DD-r2SCAN run on ordered Hf₀.₅Zr₀.₅O₂ (space group Pc, no. 7), vacancy–vacancy defect pair (VZr–VO), O site, CN = 1 Hf + 2 Zr, ⟨d⟩ = 2.11 Å, M = 0 μB (q = 0) and 1 μB (q = -1) (remark: one charge is never the lowest (negative U); the carrier changes its orbital on the way; the host also self-traps holes; from an extrapolated curve; such barriers missed their lab check, and real ones can be far lower) finished: Marcus-theory energy barrier to hole capture, initial charge -1 = 0.24 eV
DFT (r2SCAN) run on H_i in a-In-W-Zn-O (In:W:Zn = 3:1:2), charge state +1, hydroxyl group, bonds O–Zn 2.04 Å, O–W 2.31 Å, O–In 2.42 Å, nearest H···O contact 1.74 Å (remark: a learned potential made the glass; this method's wavenumbers just missed their lab check) finished: harmonic O–H stretch wavenumber = 3470 cm-1, bond length d(O-H) = 0.975 Å, Q_B(H) = 0.57 e